gaseous GaMe(OH2) (name: aqua(methyl)gallium) was studied in CCSD(T)//ωB97X-D3(BJ) (remark: not checked against measurements; more diffuse functions might bind the anion more; the ion is at best metastable), where its VDE (anion optimizes to a loose complex of fragments) equals 0.26 eV. The reaction SnCl4 → SnCl3* + Cl* (opening one of the surface's Si-Si bonds) on Si(100)-(2×1):Cl with one Cl per dimer atom (1.18 nm² slab cell, gas phase at 10 Pa) was studied in transition-state theory on r2SCAN+rVV10 (remark: this method missed its lab check on sticking probabilities; a lower path may exist; its electronic state is in doubt), where its Arrhenius activation energy Ea with the adsorbed state as initial state, T = 250 °C equals 2.32 eV, its log10 A (s⁻¹), reaction from the adsorbed state, 250 °C equals 12.7, its log10 of the first-order rate constant for reaction of the adsorbed species, in s⁻¹, at 250 °C equals -9.6, its log10 of the rate constant of the reverse reaction in s⁻¹ at 250 °C equals 6.4 and its log10 of the site-normalized forward reaction rate in s⁻¹ at 250 °C, treating the reaction as irreversible equals -19.4.